Simulation summary

compound, space group, case, theory, result
tetragonal Mo2WAl, P4/mmm, -, r²SCAN, bulk modulus 235 GPa
cubic MgLaScCd, F-43m, +1% uniaxial strain parallel to [100], SevenNet-0 (machine-learned potential), volume 27 Å³/atom